Simulation summary

PbFe3PO14SH6 [R3m, No. 160] | r2SCAN+U | bulk modulus B_0: 73 GPa
Sn2BaO3 [Imma, No. 74] | r2SCAN | bulk modulus B_0: 36 GPa
Al2CrV3C2 [P3m1, No. 156] | r2SCAN | bulk modulus B_0: 170 GPa
Sn3Ba2O8 [C2/m, No. 12] | r2SCAN | bulk modulus B_0: 106 GPa
FeVP4O14 [P1, No. 1] | r2SCAN+U | bulk modulus B_0: 66 GPa
Ag2BaSe2 [I4/mmm, No. 139] | r2SCAN+rVV10 | bulk modulus B_0: 57 GPa
Mg5NiO6 [C2/m] | r2SCAN+U | bulk modulus B_0: 174 GPa
hexagonal NiSe [P63/mmc] | r2SCAN | bulk modulus B_0: 96 GPa
Co3CrO8 [Cc] | r2SCAN+U | bulk modulus B_0: 161 GPa
IrPtMg2O8 [Cmmm, No. 65] | r2SCAN | bulk modulus B_0: 158 GPa
CaAuZn2Ge [I4mm] | r2SCAN | bulk modulus B_0: 79 GPa
In9MgY2 [P4/mmm, No. 123] | r2SCAN | bulk modulus B_0: 55 GPa
TiMgN2 [R-3m, No. 166] | r2SCAN | bulk modulus B_0: 218 GPa
Mg2CrPt9 [P4/mmm] | r2SCAN | bulk modulus B_0: 213 GPa
LaOS [Cmce] | r2SCAN | bulk modulus B_0: 93 GPa
AuNi3C [Pm-3m, No. 221] | r2SCAN | bulk modulus B_0: 222 GPa
GaInMgY [Pmmm, No. 47] | r2SCAN | bulk modulus B_0: 62 GPa
Ga3ZnIr2Ca2 [Cm, No. 8] | r2SCAN | bulk modulus B_0: 59 GPa
Ga2Ba2SiO7 [P2_1, No. 4] | r2SCAN | bulk modulus B_0: 95 GPa
Pd5Zn2In [I4/mmm] | r2SCAN | bulk modulus B_0: 160 GPa
Au4MgSc2Y [R-3m, No. 166] | r2SCAN | bulk modulus B_0: 95 GPa
Sn2NiY2 [C2/m, No. 12] | r2SCAN | bulk modulus B_0: 84 GPa
FeMgTeO6 [P312, No. 149] | r2SCAN+U | bulk modulus B_0: 123 GPa
InMn2Hf3 [P4/mmm, No. 123] | r2SCAN | bulk modulus B_0: 142 GPa
In6Dy11Si4 [I4/mmm, No. 139] | r2SCAN | bulk modulus B_0: 72 GPa
Sn2In2O7 [Fd-3m, No. 227] | r2SCAN | bulk modulus B_0: 187 GPa
In8Ag4Sr [I4/mmm, No. 139] | r2SCAN | bulk modulus B_0: 58 GPa
Pt2Ni3Si2 [C2/m, No. 12] | r2SCAN | bulk modulus B_0: 224 GPa
LuAgRb2F6 [I4/m, No. 87] | r2SCAN | bulk modulus B_0: 45 GPa
KVO2(SO4)·3H2O [P2_1, No. 4] | r2SCAN | bulk modulus B_0: 35 GPa
Co3YC [Pm-3m, No. 221] | r2SCAN | bulk modulus B_0: 156 GPa
W3Nb [Fm-3m, No. 225] | r2SCAN | bulk modulus B_0: 284 GPa